First-principles data

[DFT (PBEsol)] In2BAsSb2 in I-4m2: energy of formation = 0.22 eV/atom
[PET-OMat-S (machine-learned potential)] AlTiC2 in R-3m: bulk modulus = 209 GPa
[WC] HfTaN2 in P-6m2: energy of formation = -1.78 eV/atom
[r2SCAN meta-GGA] Mg3Sb2 in P-3m1, +3% biaxial strain in the (0001) plane: strain normal to the (0001) plane = -1.526 %